formula; space group; functional; result
orthorhombic Cu3NbTe2Se2; Cmm2; HSE06+D3; "calculated minimum vertical gap between the valence and conduction bands 2.09 eV; calculated band gap including spin-orbit coupling 1.48 eV; theoretical density 6.29 g/cm³; formation energy ΔEcp relative to the most competing phases 44 meV/atom"
orthorhombic KCuO2 (potassium cuprate(III)); Cmcm; HSE06 hybrid DFT; calculated minimum vertical gap between the valence and conduction bands 3.35 eV